Simulation summary

According to DFT-r2SCAN, a (10-10)-oriented surface of Rh5Co (space group P-3m1, no. 164) (4.6 Å film) has a surface energy of 2.43 J/m².
At the DFT-PBEsol level, a neutral Mn vacancy (site 1 of 2) in ZnMn2SnO6 (space group R3) (40-atom cell) shows a net spin moment of the cell of 25 μB and a largest spin moment on one atom of 3.602 μB.
According to r2SCAN+SOC, the (101) surface of TiNb2Ru3 (space group P4/mmm) (11.6 Å film) has a work function of 4.13 eV.
At the HISS level, a (100)-oriented surface of MoNi8 (space group I4/mmm, no. 139) (11.2 Å film) (remark: doubtful: the cells may be in different spin or electronic states, so their differences needn't come from the stated change) shows a density of states within about 0.2 eV of the Fermi level of 0.492 states/eV per atom.
According to r2SCAN+rVV10, a Co-on-Mn substitution in MnFe2Ni5 (space group C2/m, no. 12) (1 in 4) has a density of states within about 0.4 eV of the Fermi level of 0.584 states/eV per atom, a spin polarisation near the Fermi level of -49.35 %, a net spin moment of the cell of 51.19 μB and a largest spin moment on one atom of 3.655 μB.
At the DFT-PBEsol level, a neutral Cr vacancy in Ba3CrO5 (space group I4/mcm) (36-atom cell) shows a net spin moment of the cell of 2 μB and a largest spin moment on one atom of 0.752 μB.
According to EAM (force field), Ta5Mo2 (space group C2/m, no. 12) (remark: without LO-TO splitting) has a highest zone-center phonon of 205 cm⁻¹.
According to DFT-r2SCAN, a neutral Bi vacancy (5-fold site) in CuHf2Bi3 (space group P-4m2, no. 115) (24-atom cell, from the pure elements) has a formation energy of 2.10 eV.
According to PBEsol+DMFT, Co substituting for Hg in Cu2HgSiS4 (space group Pmn21) (1 in 4) has a largest lasting moment of a d shell in the paramagnet of 2.855 μB and a largest instantaneous moment of a d shell of 2.892 μB.
According to DFT (LDA), a neutral Te vacancy (site 1 of 4) in a sheet of Sb4SSeTe4 (20-atom cell) (remark: doubtful) has an electron affinity of 4.53 eV.
According to HSEsol, a Nb-on-Zr substitution in HfZrO (space group P21/c, no. 14) (1 in 8) has a density of states within about 0.4 eV of the Fermi level of 0.257 states/eV per atom.
At the DFT-r2SCAN level, In3GaSb4 (space group P-4m2, no. 115) shows a lattice constant a of 4.602 Å and a lattice constant c of 12.75 Å.